First-principles data

According to a mean-field microkinetic model on optB88-vdW//rev-vdW-DF2 (worse than guessing on published processes), thermal ALD of Rh on Rh(111) from Rh(acac)(CO)2, then (CH3)2NNH2 (doses: 10 Pa for 2 s then 100 Pa for 10 s, with 5 s purges, acac: acetylacetonate) (remark: this model missed its lab check; the model has no sink for the precursor's carbon, so any that stays limits growth; unlimited, CVD-like growth from an endless supply of gas, with solid C favoured) has a net growth per cycle of rhodium at a deposition temperature of 300 °C of 27 atoms/nm² and a net growth per cycle of rhodium at a deposition temperature of 400 °C of 520 atoms/nm².